DFT results

Compound, System, Method, Remark, Result
clean W(110) surface, "MoCl5 adsorbed on a full inhibitor layer of tris(dimethylamino)(methyl)silane (bound by SiMe(NMe2)3 → SiC5H15N2* + C2H6N*; 1.3 per nm²), 1.48 nm² periodic slab, gas held at 10 Pa", transition-state theory on r2SCAN+rVV10, "not checked against measurements; the inhibitors move aside, over an unknown barrier; with estimated vibrations", "common logarithm of the fraction of sites occupied by the intact molecule at equilibrium at 400 °C, disregarding reactions 0.0"
clean Ru(0001) surface, "HfCl4 adsorbed on a full inhibitor layer of pyridine (bound by pyridine → pyridine*; 2.5 per nm²), less one molecule per cell,, 1.57 nm² periodic slab, gas held at 10 Pa", transition-state theory on rev-vdW-DF2//r2SCAN+rVV10, not checked against measurements; with estimated vibrations, "common logarithm of the fraction of sites occupied by the intact molecule at equilibrium at 250 °C, disregarding reactions 0.0"
"TiN(111), with a full layer of O in the places of the next N, and H on one O in three, carrying the product of O-H* + MoO2Cl2 → O-MoO2Cl* + HCl", "H2 adsorbed, 0.93 nm² cell, gas at 10 Pa", transition-state theory on optB88-vdW//r2SCAN+rVV10, not checked against measurements; includes a surface proton's move, "common logarithm of the fraction of sites occupied by the intact molecule at equilibrium at 250 °C, disregarding reactions -10.8"
amorphous Ta2O5 with 4.7 OH per nm², "tricarbonyl(trimethylenemethane)ruthenium adsorbed on a full inhibitor layer of butanethiol (bound by BuSH + OH* → C4H9S* + H2O; 3.1 per nm²), less one molecule per cell,, 1.27 nm² cell, gas at 10 Pa", transition-state theory on rev-vdW-DF2//r2SCAN+rVV10, not checked against measurements; one patch of a glass that a learned potential made; the slab has a lower form; with estimated vibrations, "common logarithm of the fraction of sites occupied by the intact molecule at equilibrium at 250 °C, disregarding reactions -5.8"
amorphous Al2O3 with 7.2 OH/nm², "methoxo(methyl)bis(methylcyclopentadienyl)hafnium adsorbed, 2.22 nm² periodic slab, gas held at 10 Pa", transition-state theory on ωB97M-V//r2SCAN+rVV10, not checked against measurements; includes a rearrangement of the surface; one patch of a glass that a learned potential made; the slab has a lower form, "common logarithm of the fraction of sites occupied by the intact molecule at equilibrium at 250 °C, disregarding reactions -4.8"
amorphous SiO2 with 4.1 OH/nm², "tetrakis(dimethylamido)hafnium adsorbed on a full inhibitor layer of dichlorodimethylsilane (bound by SiMe2Cl2 + H* → SiC2H6Cl* + HCl; 2.8 per nm²), less one molecule per cell,, 1.45 nm² periodic slab, gas held at 10 Pa", transition-state theory on r2SCAN+rVV10, not checked against measurements; one patch of a glass that a learned potential made; the slab has a lower form; with estimated vibrations, "common logarithm of the fraction of sites occupied by the intact molecule at equilibrium at 250 °C, disregarding reactions -8.3"
a-MoO3 surface (4.1 OH nm⁻²) representing the native oxide of molybdenum, "tetrakis(dimethylamido)hafnium adsorbed on a full inhibitor layer of (dimethylamino)trimethylsilane (bound by SiMe3(NMe2) + H* → SiC3H9* + C2H7N; 2.7 per nm²), 1.46 nm² periodic slab, gas held at 10 Pa", transition-state theory on HSE06-D3(BJ)//r2SCAN+rVV10, not checked against measurements; one patch of a glass that a learned potential made; with estimated vibrations, "common logarithm of the fraction of sites occupied by the intact molecule at equilibrium at 250 °C, disregarding reactions -7.7"
amorphous Si3N4 with 4.3 NH2 and 4.3 NH per nm², "tetrakis(dimethylamido)hafnium adsorbed on a full inhibitor layer of acetic acid (bound by AcOH + NH2* → C2H3O2* + NH3; 4.3 per nm²), less one molecule per cell,, 1.16 nm² cell, gas at 10 Pa", transition-state theory on ωB97M-V//r2SCAN+rVV10, not checked against measurements; one patch of a glass that a learned potential made; the slab has a lower form; with estimated vibrations, "common logarithm of the fraction of sites occupied by the intact molecule at equilibrium at 250 °C, disregarding reactions -6.1"
clean Cu(111) surface, "tetrakis(dimethylamido)hafnium adsorbed on a full inhibitor layer of 1-hexyne (bound by BuCCH → C6H9* + ½ H2; 6.1 per nm²), 1.48 nm² periodic slab, gas held at 10 Pa", transition-state theory on rev-vdW-DF2//r2SCAN+rVV10, not checked against measurements; with estimated vibrations, "common logarithm of the fraction of sites occupied by the intact molecule at equilibrium at 250 °C, disregarding reactions -12.3"
bare Mo(110), "MoCl5 adsorbed on a full inhibitor layer of pinacolborane (bound by HBpin → BC6H12O2* + ½ H2; 2.6 per nm²), less one molecule per cell,, 1.54 nm² cell, gas at 10 Pa", transition-state theory on optB88-vdW//r2SCAN+rVV10, not checked against measurements; with estimated vibrations, "common logarithm of the fraction of sites occupied by the intact molecule at equilibrium at 400 °C, disregarding reactions 0.0"
"chlorinated monoclinic HfO2(-111), with 2.3 terminal Cl and 6.9 bridging Cl per nm²", "butanethiol adsorbed, 1.31 nm² cell, gas at 10 Pa", transition-state theory on optB88-vdW//r2SCAN+rVV10, not checked against measurements; includes the strain of a crowded layer, "common logarithm of the fraction of sites occupied by the intact molecule at equilibrium at 250 °C, disregarding reactions -7.4"
bare C54-TiSi2(001) slab, "tetrakis(dimethylamido)hafnium adsorbed on a full inhibitor layer of acetylacetone (enol) (bound by Hacac → C5H7O2* + H*; 2.6 per nm²), 1.57 nm² periodic slab, gas held at 10 Pa", transition-state theory on rev-vdW-DF2//r2SCAN+rVV10, not checked against measurements; the slab has a lower form; with estimated vibrations, "common logarithm of the fraction of sites occupied by the intact molecule at equilibrium at 250 °C, disregarding reactions -10.3"